Computed values

## SrCu2PdO4 [P42/mmc]
r²SCAN results
highest magnetic moment on any atom: 0.46 Bohr magnetons
spontaneous magnetization: 0.00 T
magnitude of the spin polarisation P at the Fermi energy: 0.0 %
ferromagnetic stabilization energy relative to the lowest competing magnetic order: -28 meV per magnetic atom

## Na6FeCl8 [Fm-3m], double counting: following, kelvin: 600
PBEsol+DMFT at 600 K, paramagnetic results
DMFT band gap in the paramagnetic phase: 3.6 eV
largest persistent on-site moment along one axis in the paramagnetic DMFT solution: 3.9 Bohr magnetons
largest DMFT instantaneous local moment m_inst along the spin quantisation axis: 3.89 Bohr magnetons